Computed values

free-standing (100) slab of tetragonal (P42/nmc) HfO₂ with 8 cation layers, 1 adsorbed H₂O per face per 37 Å² surface unit cell, indices based on a 3.6 × 3.6 × 5.2 Å unit cell by r2SCAN+rVV10 (remark: not checked against measurements; it may have no barrier to the lower form; sensitive to the arrangement of H; only metastable) => abs. face-to-face vacuum-level offset 1.11 eV
2H-Se₂W, pair made of interstitial H and interstitial H, 2H polytype, at the measured lattice, charge 0, Ci but nearly C2h symmetry, local vibrational mode: the highest of 5, mainly a stretch of H-H by RPBE => vibrational frequency in the harmonic approximation 4075 cm⁻¹
cleavage of hydrogen from surface-bound (CH₃)₃CNH₂, with (CH₃)₃CNH and H both staying adsorbed, on Mo₃Si(110) terminated by silicon by optB88-vdW//rev-vdW-DF2 (remark: the same calculation in rev-vdW-DF2 missed its lab check) => reaction barrier measured from the adsorbed reactant 1.35 eV, transition-state energy relative to the gas-phase reactant 0.03 eV
initially bare wurtzite ZnO(101̄0) after replacing 6.0 O per nm² by 2 Cl apiece, simulation cell with a 1.34 nm² cross-section parallel to the surface by rev-vdW-DF2//r2SCAN+rVV10 => ΔE_vac vs. the unmodified surface (referenced to the potential deep in the slab) 1.18 eV